{"compound": "Si: silicon with 2 As added and 3 Si removed, structure 9ec2f4", "method": "DFT (r2SCAN)", "energy change from the start [eV]": -0.54}